Computed values

HSE06 hybrid DFT run on SrLaRh2O6 in Pmn21, #31 finished: calculated band gap = 0.52 eV
r2SCAN meta-GGA run on Rb3Tl3HgF8 in R-3m, #166 finished: field gradient Vzz (Hg) = -1.22 ×10²¹ V/m², field gradient's asymmetry (Hg) = 0.00, quadrupole coupling size (Hg) = 11.4 MHz, highest NQR line (Hg) = 5.69 MHz
r2SCAN+rVV10 with HSE06 band edges run on MgCd7Te8 in F-43m, interstitial Cd, in the growth that favours it most (remark: further charges may be stable) finished: formation energy with Fermi level in mid gap = 0.88 eV
r2SCAN+rVV10, Reuss's bound, as under hydrostatic pressure run on alpha-germanium telluride finished: bulk modulus = 34 GPa [measured: bulk modulus 49.9 GPa]
r2SCAN with HSE06 band edges run on SrCaO2 in I41/amd, Co on Ca's site finished: transition level below conduction band (-1/-2) = 0.09 eV
r2SCAN + spin-orbit coupling run on Bi2TeI in R-3m, #166, mobile holes (h⁺) (remark: The undoped crystal's own electrons and holes change the coefficient by 10 μV/K or more up to 10²⁰ per cm³ at 300 K, up to 10²⁰ at 600 K and up to 10²¹ at 900 K, and the second set's often at heavier doping and lower temperature too. Those values, of which some even have their sign reversed, hang on the overlap, and on giving electrons and holes the same relaxation time. r2SCAN can close a real gap. HSE06 gives these bands no gap) finished: highest power factor over relaxation time (300 K) = 5.4 ×10¹⁰ W/(m K² s), highest power factor over relaxation time (600 K) = 4.2 ×10¹⁰ W/(m K² s), highest power factor over relaxation time (900 K) = 5.2 ×10¹⁰ W/(m K² s)
r2SCAN meta-GGA run on Yb/BeTe(001) stack finished: interface energy = -2.15 J/m²
r2SCAN meta-GGA run on MnCo2AuN in P4/mmm finished: field gradient Vzz (Au) = 1.90 ×10²¹ V/m², field gradient's asymmetry (Au) = 0.00, quadrupole coupling size (Au) = 25.2 MHz, highest NQR line (Au) = 12.6 MHz